Simulation summary

Task: estimate the r2SCAN result for Cs2 Cu1 Rb3 Sb2 (#160).
Answer: E_mix (ref. Cs5CuSb2 and Rb5CuSb2, both R-3m) -12.67 meV atom⁻¹